crystal & space group & system & theory & remark & result \\
\hline
TlIn$_7$Te$_4$ (thallium indium telluride) & Cm, monoclinic & - & r2SCAN & doubtful: it includes the strain energy of another functional's geometry & formation enthalpy -0.27 eV atom⁻¹ \\
In$_5$N$_2$PAs$_2$ & Imm2, orthorhombic & (1 0 0)-oriented surface, 3.9 Å thick film & r2SCAN & - & ionisation energy 5.51 eV \\
AuAg6Zn2 & - & (110) film, about 11 Å thick (on the ordered crystal's own axes) & LDA & - & WF 4.33 eV \\
IrPdPtAgO$_6$ & R3, rhombohedral & - & SevenNet-0 (machine-learned potential) & - & Debye temperature (elastic) 240.6 K \\